At the HSE06 on r²SCAN geometries level, an O atom (bonded to 2 In and 1 Ga; 3.33 Å from the defect) at an O vacancy holding one H (charge +1; as H on metal; the missing O was bonded to 1 In, 1 Ga and 2 Zn; nearest metals Ga at 1.9 Å, Zn at 2.0 Å, In at 2.3 Å, Zn at 2.6 Å and Ga at 3.5 Å) in low-density amorphous InGaZnO4 (5.53 g/cm³) (remark: such values missed their lab check; a learned potential made the glass) shows a quadrupole coupling C_Q of ¹⁷O of 4.69 MHz.